Computed values

## Pd-Cu-In compound PdCuIn$_{4}$ [I422, tetragonal]
DFT-LDA results
remark: doubtful: it includes the strain energy of another functional's geometry
formation enthalpy: -0.22 eV atom⁻¹

## 1T-PtS2 [P-3m1], +2.25% shear strain between [1-100] and [0001]
HSE06+D3 results
mean distance to the closest neighbouring atom: 2.370 Å
shortest S–neighbor distance in the first coordination shell: 2.370 Å
longest S bond length in the first coordination shell: 2.372 Å